Simulation summary

At the DFT (r2SCAN) level, an Al2 Au1(100) slab (space group No. 225) (fluorite-type structure, 18.0 Å slab, relaxed in the 1×1 cell, cut between atomic planes 1.50 Å apart, with Al outermost on one side and Au on the other, on the side cut with Au outermost, for the outermost Au atom) shows an out-of-plane displacement Δz from the bulk site (positive outward) of -0.20 Å, an in-plane shift Δr∥ from the bulk lattice site of 0.00 Å, a partial charge from Bader analysis of -1.84 e and a minimum Au-Al distance of 2.494 Å.
According to RPBE//rev-vdW-DF2, N₂H₄* → 2 NH₂* on Cp-precovered Ru(0001) (1.3 Cp/nm²) (slab area 1.59 × 10⁻¹⁴ cm² per cell) has a barrier height from the adsorbed reactant to the transition state of 0.43 eV and an ETS − E(separately adsorbed products) of 2.12 eV.
At the RPBE ΔSCF on r2SCAN+rVV10 geometries level, an F atom (in C4F3; bonded to C; one of 3 alike) of reacted hexafluorobutadiene (split into C4F3 (on Si and Ti) and 3 × F (on Ti)) on bare C54-TiSi2(001) (coverage 0.64 per nm²) (remark: not checked against measurements; the thin slab distorts; the surface is metastable, as it has a lower form; other products may be lower) shows a F 1s BE shift (adsorbate-free surface's work function added, ref. C-bound F in C₄F₆ gas, 1.31 Å from its non-H neighbor) of -4.76 eV.
According to DFT (PBEsol), the band of the bend of OH bonded to Si (mixed with the Si-O stretch of OH bonded to Si; one mode per cell) at the reacting site before the step O-H* + (O)2HfCl2* → (O)3HfCl* + HCl (earlier: HfCl4 binds at O-H and loses Cl as HCl, then the grafted group loses Cl as HCl to another O-H) on amorphous SiO₂ with a surface OH density of 4.1 nm⁻² (computational cell 1.5 nm² in area) (remark: such values missed their lab check in r2SCAN+rVV10; one small patch, and a learned potential made the glass) has a harmonic normal-mode frequency of 887 cm-1.
According to DD-r2SCAN, Mo on In's site in bixbyite In2O3 (space group Ia-3) (on the In site with 6 O neighbours at a mean 2.19 Å, net spin 1 μB at charge +2 and 2 μB at charge +1, in a metastable form at charge +2) (remark: such values missed their lab check) has a ΔE_rel at q = +2, initial geometry q = +1 of 0.94 eV, a Huang-Rhys parameter for charge state +2, from the relaxed geometry of charge state +1 of 16, an effective vibrational energy ħΩ of the charge +2 state along the +2/+1 configuration coordinate of 56 meV, a ΔE_rel at q = +1, initial geometry q = +2 of 0.94 eV, a Huang-Rhys parameter for charge state +1, from the relaxed geometry of charge state +2 of 17 and an effective vibrational energy ħΩ of the charge +1 state along the +2/+1 configuration coordinate of 54 meV.
At the r2SCAN + a Boltzmann size-effect model level, CrB-type HfAl ((001) surface orientation, in-plane transport direction orthogonal to [100], no grain boundaries, purely diffuse surface scattering) (remark: not checked against measurements; its bulk resistivity comes from a calculation that missed its lab check) shows a ρ(295 K) of a square wire, w = h = 5 nm of 90.4 micro-ohm cm, a ρ(295 K) of a square wire, w = h = 10 nm of 66.1 micro-ohm cm and a ρ(295 K) of a square wire, w = h = 20 nm of 54.2 micro-ohm cm.
According to HISS, C replacing Si complexed with a H interstitial (C(Si)–Hᵢ) in beta-Si₃N₄ (space group No. 176) (total spin moment of 1 μB in the 0 charge state and 0 μB in the -1 charge state, with a metastable structure in the -1 charge state) (remark: one charge is never the lowest (negative U); it has rearranged away from the named sites; other motions may carry the capture; such barriers missed their lab check, and real ones can be far lower) has an Eb (Marcus), electron capture, q = 0 of 0.04 eV.
At the RPBE//rev-vdW-DF2 level, Cu(dmap)2 adsorbed on Al-terminated θ-CuAl2(001) precovered with 3.8 CH3 per nm² (1.83 nm² cell, dmap: 1-dimethylamino-2-propoxide) (remark: the same calculation in rev-vdW-DF2 missed its lab check on clean surfaces; the surface itself rearranges; the layer rearranges into a higher form than its reference, and a lower one may exist; the search may have missed a lower arrangement of the layer) shows an adsorption energy, with more negative values meaning stronger binding of -1.49 eV.